Simulation summary

| formula | space group | theory | shear modulus (Hill average) [GPa] | Young's modulus (Hill average) [GPa] | elastic constant C11 [GPa] | elastic constant C12 [GPa] | elastic constant C13 [GPa] | elastic constant C33 [GPa] |
|---|---|---|---|---|---|---|---|---|
| Y2ScAlN4 | R3m | PET-MAD-S 1.6 (machine-learned potential) | 105.5 | 263.4 | 312.0 | 124.5 | 78.63 | 386.7 |